DFT results

Formula; Symmetry; Functional; Result
cubic Mg3ZrIr4; Im-3m; DFT-r2SCAN; "Zr 4d contribution to N(E_F) in states per eV per Zr atom 0.26; Ir 5d contribution to N(E_F) in states per eV per Ir atom 0.29"
monoclinic Ni8Rh2Ge; C2/m; DFT-r2SCAN; "Ni 3d contribution to N(E_F) in states per eV per Ni atom 0.99; Rh 4d contribution to N(E_F) in states per eV per Rh atom 1.23; Ge 4s contribution to N(E_F) in states per eV per Ge atom 0.083; Ge 4p contribution to N(E_F) in states per eV per Ge atom 0.21"
tetragonal CaCu4Al8; I4/mmm; DFT-r2SCAN; "Ca 3d contribution to N(E_F) in states per eV per Ca atom 0.25; Cu 3d contribution to N(E_F) in states per eV per Cu atom 0.057; Al 3p contribution to N(E_F) in states per eV per Al atom 0.16"
ThSc3Ru4; R-3m; DFT-r2SCAN; "Th 6d contribution to N(E_F) in states per eV per Th atom 0.21; Th 5f contribution to N(E_F) in states per eV per Th atom 0.058; Sc 3d contribution to N(E_F) in states per eV per Sc atom 0.18; Ru 4d contribution to N(E_F) in states per eV per Ru atom 0.46"
orthorhombic CaCu5Ga7; Imm2; DFT-r2SCAN; "Ca 3d contribution to N(E_F) in states per eV per Ca atom 0.30; Cu 3d contribution to N(E_F) in states per eV per Cu atom 0.090; Ga 4s contribution to N(E_F) in states per eV per Ga atom 0.091; Ga 4p contribution to N(E_F) in states per eV per Ga atom 0.25"
hexagonal Zr6RuSe2; P-62m; DFT-r2SCAN; "Zr 4d contribution to N(E_F) in states per eV per Zr atom 0.82; Ru 4d contribution to N(E_F) in states per eV per Ru atom 0.48; Se 4p contribution to N(E_F) in states per eV per Se atom 0.052"
cubic ordered Hf0.5Zr0.5Ni2; F-43m; DFT-r2SCAN; "Hf 5d contribution to N(E_F) in states per eV per Hf atom 0.77; Zr 4d contribution to N(E_F) in states per eV per Zr atom 0.92; Ni 3d contribution to N(E_F) in states per eV per Ni atom 0.54"
rhombohedral La6RuRhIr2; R3; DFT-r2SCAN; "La 5d contribution to N(E_F) in states per eV per La atom 0.47; La 4f contribution to N(E_F) in states per eV per La atom 0.049; Ru 4d contribution to N(E_F) in states per eV per Ru atom 0.25; Rh 4d contribution to N(E_F) in states per eV per Rh atom 0.15; Ir 5d contribution to N(E_F) in states per eV per Ir atom 0.13"
tetragonal MnPd9Sb2; P4/mmm; DFT-r2SCAN; "Mn 3d contribution to N(E_F) in states per eV per Mn atom 0.091; Pd 4d contribution to N(E_F) in states per eV per Pd atom 0.18; Sb 5s contribution to N(E_F) in states per eV per Sb atom 0.028; Sb 5p contribution to N(E_F) in states per eV per Sb atom 0.22"
IrNb3S6; P6322; DFT-r2SCAN; "Ir 5d contribution to N(E_F) in states per eV per Ir atom 0.50; Nb 4d contribution to N(E_F) in states per eV per Nb atom 0.38; S 3p contribution to N(E_F) in states per eV per S atom 0.095"
CaFeIrC2; Cm; DFT-r2SCAN; "Ca 3d contribution to N(E_F) in states per eV per Ca atom 0.11; Fe 3d contribution to N(E_F) in states per eV per Fe atom 0.43; Ir 5d contribution to N(E_F) in states per eV per Ir atom 0.20; C 2p contribution to N(E_F) in states per eV per C atom 0.14"
orthorhombic Ca2MgAg; Amm2; DFT-r2SCAN; "Ca 3d contribution to N(E_F) in states per eV per Ca atom 0.67; Ag 4d contribution to N(E_F) in states per eV per Ag atom 0.025"
tetragonal Ni4PtCu4; I4/mmm; DFT-r2SCAN; "Ni 3d contribution to N(E_F) in states per eV per Ni atom 1.25; Pt 5d contribution to N(E_F) in states per eV per Pt atom 0.48; Cu 3d contribution to N(E_F) in states per eV per Cu atom 0.18"
monoclinic TiIrIn; C2/m; DFT-r2SCAN; "Ti 3d contribution to N(E_F) in states per eV per Ti atom 0.72; Ir 5d contribution to N(E_F) in states per eV per Ir atom 0.31; In 5s contribution to N(E_F) in states per eV per In atom 0.10; In 5p contribution to N(E_F) in states per eV per In atom 0.45"
orthorhombic Ba2GaGe; Amm2; DFT-r2SCAN; "Ba 5d contribution to N(E_F) in states per eV per Ba atom 0.43; Ga 4s contribution to N(E_F) in states per eV per Ga atom 0.014; Ga 4p contribution to N(E_F) in states per eV per Ga atom 0.48; Ge 4s contribution to N(E_F) in states per eV per Ge atom 0.004; Ge 4p contribution to N(E_F) in states per eV per Ge atom 0.14"
Sr2AuIn6; P-3m1; DFT-r2SCAN; "Sr 4d contribution to N(E_F) in states per eV per Sr atom 0.48; Au 5d contribution to N(E_F) in states per eV per Au atom 0.13; In 5s contribution to N(E_F) in states per eV per In atom 0.087; In 5p contribution to N(E_F) in states per eV per In atom 0.38"